1. Hf-doped Sr₂TiO₄ (Ruddlesden-Popper phase, 2 Ti replaced per 4 formula units), lowest arrangement found, stress-free, space group P21/c, the ideal Ruddlesden-Popper cell's axes a ≤ b, single domain at 0 K and fixed strain: DFT (LDA) (remark: the same calculation in r2SCAN+rVV10 missed its lab check) mean zero-frequency dielectric permittivity ε(0) 28.6, zero-frequency relative permittivity along a 34.3, static dielectric tensor component ε_bb 34.3, static dielectric tensor component ε_cc 17.2
2. Ru(0001), with a quarter layer of O in hcp hollows (2×2), reaction Ru(tmm)(CO)3 → Ru(tmm)(CO)2* + CO* (Ru(tmm)(CO)3 = tricarbonyl(trimethylenemethane)ruthenium), 1.01 nm² cell: r2SCAN+rVV10 Bader net atomic charge of the reacting C at the saddle point 0.75 e
3. gaseous InH(NEt2)⁺, cation of: (diethylamido)hydridoindium: ωB97M-V//ωB97X-D3(BJ) lowest-energy spin multiplicity 1
4. gas-phase dissociation Rh(EtCp)2 → Rh(EtCp) + EtCp: B2GP-PLYP-D3(BJ)//ωB97X-D3(BJ) (remark: not checked against measurements) bond dissociation energy at 0 K 4.26 eV